Simulation summary

formula & symmetry & system & experiment & theory & conduction band minimum below the vacuum level [eV] \\
\hline
cubic AlN & F$\bar{4}$3m & (110) surface, d$_{slab}$ = 15.6 Å & AlN (phase not stated): electron affinity = 1.9 eV (clean surface, approximate) & DFT-r2SCAN & 2.52 \\
orthorhombic Cl$_2$Pb & - & (010) surface, d$_{slab}$ = 6.7 Å & - & DFT-PBEsol & 4.54 \\
PtSe$_8$Zr$_3$ & - & ultrathin sheet & - & DFT-PBEsol & 5.12 \\
theta-Al2O3 & C2/m & (100) surface, 11.5 Å film & Al2O3 (amorphous): electron affinity = 3 eV & HSE06@PBE & 2.15 \\